DFT results

* pristine W(110), C atom (bonded to H and 2 C, and to 2 W of the surface) of intact adsorbed benzaldehyde, coverage 0.88 per nm²: r2SCAN+rVV10 bond length C-H 1.11 Å, bond length C-C 1.47 Å, shortest bond length C-W (to the surface) 2.49 Å, longest bond length C-W (to the surface) 2.58 Å, height above the adsorbate-free surface's top heavy atom 2.0 Å
* buckled-dimer Si0.5Ge0.5(100)p(2×2) surface without adsorbates, C atom (in C8H13Pt; bonded to H and 2 C, and to Si of the surface) of reacted Pt(MeCp)Me3 (split into C8H13Pt (on Ge and Si) and CH3 (on Si)), coverage 0.82 per nm²: r2SCAN+rVV10 (remark: one random arrangement of the alloy; other products may be lower) bond length C-H 1.09 Å, shortest bond length C-C 1.45 Å, longest bond length C-C 1.50 Å, bond length C-Si (to the surface) 2.03 Å, height above the adsorbate-free surface's top heavy atom 1.0 Å
* pristine Rh(111), C atom (in C5H7O2; bonded to H and 2 C, and to Rh of the surface) of the adsorbed product of the step Cu(acac)2 → Cu(acac)* + acac*, coverage 1.01 per nm²: r2SCAN+rVV10 (remark: the product may have lower forms) bond length C-H 1.09 Å, shortest bond length C-C 1.43 Å, longest bond length C-C 1.49 Å, bond length C-Rh (to the surface) 2.15 Å, height above the adsorbate-free surface's top heavy atom 2.1 Å
* amorphous SiO2 with 2.1 OSiMe3 and 2.1 OH per nm², C atom (in C5H9N2, which has no bond to the surface; bonded to H and 2 N) of reacted 1,3-dimethylimidazol-2-ylidene (turned into C5H9N2 (with H from the slab, with no bond to the surface)), coverage 0.69 per nm²: r2SCAN+rVV10 (remark: one small patch, and a learned potential made the glass; the surface is metastable, as it has a lower form; other products may be lower) bond length C-H 1.10 Å, bond length C-N 1.33 Å, height above the adsorbate-free surface's top heavy atom -1.6 Å